formula, symmetry, case, theory, computed smallest direct gap [eV]
MgBrI, P3m1, "two-dimensional (2D) nanosheet, thickness of 3 layers", HSE06@PBE, 4.239
PtS2, P-3m1, "sheet, 3 layers", LDA, 1.024
Al₃GaAs₃Sb, Cm, -, PBE0@PBE, 2.363
Sn₃MgO₄, I4mm, -, PBE0@PBE, 3.210